Computed values

Compound & Space group & System & Method & Remark & Result \\
\hline
amorphous SiO2 with 4.1 OH per nm² & - & reaction O-H* + MoO2Cl2 → O-MoO2Cl* + HCl at a full inhibitor layer of (dimethylamino)trimethylsilane (bound by SiMe3(NMe2) + H* → SiC3H9* + C2H7N; 2.8 per nm²), less one molecule per cell,, 1.45 nm² cell & optB88-vdW//r2SCAN+rVV10 & not checked against measurements; one patch of a glass that a learned potential made; the slab has a lower form & transition-state energy referenced to the reactants at infinite separation 0.21 eV; activation barrier relative to the adsorbed state 0.74 eV; reaction energy to the adsorbed products, relative to the separated reactants -0.26 eV; reaction energy from the separated reactants to the separated products 0.09 eV \\
H_i in a supercell of amorphous HfO$_{2}$ between TiN(001) electrode slabs & - & 8.6 Å from the outermost electrode plane at interface 1, in a-HfO$_{2}$, 8.6×10¹³ cm⁻² & HSE06 & one site in one model; only one void was searched; not checked against measurements & formation energy with the electron reservoir at the electrode Fermi level and H$_{2}$ molecules as the atomic reservoir 0.56 eV \\
a-InGaZnO$_{4}$ at a low density of 5.24 g/cm³ & - & O atom (bonded to 2 In and 1 Ga; 2.33 Å from the defect) at an O vacancy (charge +2; the missing O was bonded to 2 In and 2 Zn; nearest metals In at 2.4 Å, Zn at 2.4 Å, Zn at 2.5 Å, In at 2.7 Å and Ga at 3.4 Å) & LAK on r2SCAN geometries & such values missed their lab check; a learned potential made the glass & ¹⁷O QCC (C_Q) -4.39 MHz \\
bare Ru(0001) & - & (cyclopentadienyl)tris(dimethylamido)hafnium adsorbed on a full inhibitor layer of methanesulfonic acid (bound by MeSO3H → CH3SO3* + ½ H2; 5.7 per nm²), 1.57 nm² cell & transition-state theory on r2SCAN+rVV10 & not checked against measurements; with estimated vibrations & Arrhenius activation energy of molecular desorption at 250 °C 0.65 eV; log10(A$_{des}$ / s⁻¹) for molecular desorption at 250 °C 19.1; base-10 logarithm of the rate constant for desorption of the intact molecule in s⁻¹ at 150 °C 11.3; base-10 logarithm of the rate constant for desorption of the intact molecule in s⁻¹ at 250 °C 12.8 \\
chlorine at the coincidence-lattice interface of iridium (111) with the tantalum-terminated (0001) face of WC-type TaN & - & solute occupying an Ir site 0.9 Å from the interface plane, one per 1.02 nm², surface cells matched 16:13, rotated by 13.9°, TaN strained 2.7% and 2.7% & r2SCAN & not checked against measurements; an idealized interface, with no sites tried inside the TaN & segregation energy ΔE$_{seg}$ from a bulk Ir substitutional site (negative if bound) -1.29 eV \\
wurtzite OZn & P6$_{3}$mc & v$_{\mathrm{Zn}}$–Sn$_{\mathrm{Zn}}$ complex, charge +1, spin 1/2, about C1 symmetry, nucleus: Zn with 4 O at 1.97 to 1.98 Å, 3.55 Å from the atom with the most spin & HSE06 & the isotropic part lacks core polarization & ⁶⁷Zn isotropic hyperfine interaction A$_{iso}$ -1.89 MHz; ⁶⁷Zn anisotropic hyperfine constant b (A∥ = a + 2b) -0.11 MHz \\
(2×1) Si$_{0.5}$Ge$_{0.5}$(100) with one chlorine atom chemisorbed on each atom of the surface dimers & - & etch step (*Ge)SiCl3 → *GeCl + SiCl2(g) (SiCl2 leaving; once the site has reacted with 2 Cl2), at the Si that starts bonded to Cl at 2.07, Cl at 2.07, Cl at 2.08, Cl at 2.69 and Ge at 2.55 Å, whose 2.07 Å bond breaks, whose 2.55 Å bond breaks, 1.22 nm² cell & r2SCAN+rVV10 & includes the strain of a crowded layer; its k-points omit Γ, so the gap may be too wide; one random arrangement of the alloy & calculated electronic gap of the starting thin slab model, counting surface states 1.55 eV; calculated band gap of the thin slab at the transition state, including surface states 1.29 eV \\
monoclinic HfO2 & P21/c & Au on Hf's site, charge 0, spin 1/2, about C1 symmetry, nucleus: Au with 4 O at 1.94 to 2.01 Å, part of the defect, 3.01 Å from the atom with the most spin & HSE06 & this charge is never the stable one & spin-up minus spin-down electron count in the atom's Voronoi cell 0.010 electrons; net p-electron spin within the atom's projector augmented-wave sphere -0.001 electrons; d-projected spin magnetization within the atom's PAW sphere 0.010 electrons \\